DFT results

## KNb4O5F (space group P4/mmm)
PBEsol results
average DOS within approximately ±0.4 eV of the Fermi level: 0.236 states/eV per atom

## AgAl₄ (space group R-3m), (10-11) surface, 7.5 Å film
MACE-MPA-0 (machine-learned potential) results
γ_surf: 0.8 J m-2

## InBi (space group P4/nmm)
PBEsol results
remark: doubtful
average Fermi velocity: 6.643 10⁵ m/s

## MgCu2-type CaAl₂, zirconium-on-calcium substitution, 25% Zr
r2SCAN+rVV10 results
average DOS within approximately ±0.4 eV of the Fermi level: 0.421 states/eV per atom

## Mg₆HgSn (space group P4/mmm)
PBE results
lattice parameter a: 4.435 Å
cell parameter along the c axis: 9.002 Å

## NaLiH₄N₂ (space group Fdd2)
revPBE+D3(BJ) results
hole eff. mass (directional harmonic avg.): 1.236 m_0

## TiVSi₄ (space group Amm2), (010) surface, 3.5 Å film
PBE results
mean NN distance: 2.450 Å
separation of the film's two opposite outermost atomic planes: 2.993 Å
closest atom–atom distance: 2.367 Å

## Cu, (0001) surface slab, about 13 Å thick
PBEsol results
average DOS within approximately ±0.2 eV of the Fermi level: 0.346 states/eV per atom

## Zr4Pd2O (space group Fd-3m), F substituting for O, 1 in 4
PBEsol results
substitutional energy: 2.2 eV

## alpha-RbAlF₄ (space group P4/mbm), (100) surface, 5.2 Å film
r2SCAN results
ionisation energy: 7.9 eV

## SnGeBi4S8 (space group C2/m), sheet, 2 layers
rVV10 results
electron affinity (EA): 5.4 eV

## RuCoCuAl₃ (space group Amm2), (010) surface, 6.2 Å film
PBE results
remark: doubtful
maximum site-projected spin moment: 0.265 μ_B